Computed values

Calculations on a Ga atom (bonded to 5 O; 3.42 Å from the defect) at an O vacancy (charge 0; the missing O was bonded to 1 In, 1 Ga and 2 Zn; nearest metals Zn at 1.7 Å, Ga at 1.8 Å, Zn at 2.3 Å, In at 2.4 Å and Zn at 2.9 Å) in a-InGaZnO₄ (cooling rate 3 K/ps) with r²SCAN (remark: such values missed their lab check; a learned potential made the glass) yield a nuclear quadrupole coupling constant C_Q of ⁷¹Ga of -5.4 MHz and an EFG asymmetry parameter η of 0.37.